Computed values

Within HSE06 ΔSCF on r2SCAN geometries, Cu on Si's site in diamond cubic Si (Fd-3m) (charge -1, atom: Si with 1 Cu at 2.27 Å and 3 Si at 2.32 to 2.37 Å, 2.3 Å from the defect) (remark: such values missed their lab check; the ground state's spin is unsure; one k-point can split like atoms by about 0.3 eV; the frozen core may make Si's shifts 10 to 20% too large) is found to have a Si 2p XPS chemical shift relative to the defect-free host of -0.99 eV.
Within HSE06 on r2SCAN geometries, an O atom (bonded to 1 In and 3 Zn; 2.82 Å from the defect) at interstitial H (charge -1; as H on metal; nearest metals Zn at 1.7 Å, Zn at 1.7 Å, In at 2.7 Å, In at 3.0 Å and Zn at 3.0 Å) in indium zinc oxide (amorphous, 1 In per 5 Zn) (remark: such values missed their lab check; a learned potential made the glass; usually not the lowest form at this charge) is found to have a C_Q (e²qQ/h) of ¹⁷O of -2.29 MHz.
A Hf self-interstitial in baddeleyite-type HfO2 (total magnetic moment 0 μB for q = +4 and 1 μB for q = +3) was studied in DD-r2SCAN (remark: an unsure charge correction; such values missed their lab check), where its Franck–Condon energy EFC in final charge state +4, from the ground-state geometry of initial charge state +3 equals 0.88 eV, its dimensionless Huang–Rhys coupling constant S for the defect relaxing in charge state +4 from its charge +3 geometry equals 20, its energy of the effective phonon mode at charge +4, 1D configuration coordinate for the +4/+3 transition equals 37 meV, its Franck–Condon energy EFC in final charge state +3, from the ground-state geometry of initial charge state +4 equals 0.89 eV, its dimensionless Huang–Rhys coupling constant S for the defect relaxing in charge state +3 from its charge +4 geometry equals 20 and its energy of the effective phonon mode at charge +3, 1D configuration coordinate for the +4/+3 transition equals 37 meV.
Within r2SCAN, an O atom (bonded to 2 Ga and 1 Zn; 2.61 Å from the defect) at interstitial H (charge -1; as a hydroxyl; nearest metals Zn at 2.3 Å, Ga at 2.4 Å, Zn at 2.9 Å, In at 2.9 Å and Ga at 3.0 Å) in amorphous multicomponent oxide with In, Ga and Zn cations in a mole ratio of 1:2:1 (remark: such values missed their lab check; a learned potential made the glass; metals trap two of the electrons, and in HSE06 such forms are almost never as stable as charge +1; includes a lasting rearrangement of the glass) is found to have a C_Q (e²qQ/h) of ¹⁷O of 5.15 MHz and a ηQ of 0.36.
Within HSE06, H interstitial near the Si3N4–Si(001) interface (depth 1.6 Å in Si (interface 2), bonded to 2 Si in charge state +1 and to 1 Si in charge state -1) (remark: one site in one model; shallow levels aren't counted) is found to have a thermodynamically stable charge state with the Fermi level at the Si valence band maximum of 1 e and a most stable charge state for a Fermi level at the Si conduction-band edge of -1 e.
Substitutional In on the Hf site in ZrHfO4 (P-1) (atomically ordered alloy, each species in equilibrium with its pure elemental phase) was studied in HSE06 (remark: a hybrid suits this metal reservoir poorly; not checked against measurements), where its midgap formation energy equals 6.65 eV, its q minimizing the formation energy E_f(q) at EF = Eg/2 above the VBM equals -1 e, its energy of formation for net charge +2 with the electron chemical potential at the VBM equals 7.00 eV, its energy of formation for net charge +1 with the electron chemical potential at the VBM equals 7.58 eV and its energy of formation for net charge -1 with the electron chemical potential at the VBM equals 9.38 eV.
The reaction Ru(EtCp)(NC4H4) → Ru(EtCp)* + NC4H4* (Ru(EtCp)(NC4H4) = (ethylcyclopentadienyl)(pyrrolyl)ruthenium) at a full inhibitor layer of (dimethylamino)trimethylsilane (bound by SiMe3(NMe2) → SiC5H14N* + ½ H2; 1.9 per nm²), less one molecule per cell, on clean (0001) surface of ruthenium (1.57 nm² periodic slab, gas held at 10 Pa) was studied in transition-state theory on optB88-vdW//r2SCAN+rVV10 (remark: not checked against measurements; from a constrained structure, not a true saddle; the product can fall back, so it assumes a further step that takes 1 s; with estimated vibrations), where its log10(r_net / s⁻¹) per site at 150 °C, competing reactions neglected equals 1.9, its log10(r_net / s⁻¹) per site at 250 °C, competing reactions neglected equals 1.7 and its log10(r_net / s⁻¹) per site at 350 °C, competing reactions neglected equals 1.6.
zb-GaN:B with B on 8.33% of cation sites (cell and ions relaxed to zero stress, single Ga44B4N48 SQS cell) was studied in r2SCAN+rVV10, where its mean Bader charge on Ga atoms equals 1.65 e, its mean Bader charge on B atoms equals 2.19 e and its mean Bader charge on N atoms equals -1.70 e.